{"formula": "polar orthorhombic ZrO2 (space group 29) with cation-site Ga at 12.5% and compensating O vacancies on 3.12% of the O sublattice", "case": "Zr28Ga4O62 SQS supercell, one configuration, matched to the polar phase's (111) plane at 0% biaxial strain, own lowest-energy orientation", "xc": "r2SCAN+rVV10", "remark": "the best-oriented polar phase is strongly distorted", "Bader charge of Ga (average) [e]": 2.00, "Bader charge of Zr (average) [e]": 2.68, "Bader charge of O (average) [e]": -1.34}